[DFT-PBEsol] cubic SnAuLi2 (F-43m), wavelength: 633, thickness: 10: minimum principal-axis plasma energy ħω_p,min = 6.75 eV, principal plasma energy ratio ħω_p,mid/ħω_p,max = 1, transparency bandwidth above the lowest plasmon energy = 0.00 eV, reflectance at 633 nm = 66 %, plasmonic figure of merit −ε′/ε″ at 633 nm = 1.77, L* value = 56
[DFT-HSE06] monoclinic Mn3Ni2O8 (C2/m): maximum local moment m_max = 2.58 Bohr magnetons, saturation magnetic polarisation J_s = 0.45 T, magnetic energy difference ΔE = E_other − E_FM (lowest-energy other order) = -55 meV per magnetic atom
[r²SCAN+rVV10] (111) monoclinic Cu2TeS2 surface (C2/m) (remark: perhaps lowered by a distortion): surface formation energy = 0.16 J/m²
[DFT-r2SCAN] SrTa4O6 (P4/mmm): current spin polarisation (positive for majority spin) = 0.00 %, minimum plasma frequency over all directions = 2.87 eV, intraband plasma frequency maximised over crystal directions = 3.49 eV, resistivity–mean free path product = 26.3 10⁻¹⁶ Ω m², product of bulk resistivity and mean free path along the most favourable axis = 25.1 10⁻¹⁶ Ω m², ρλ along the worst axis = 29.0 10⁻¹⁶ Ω m²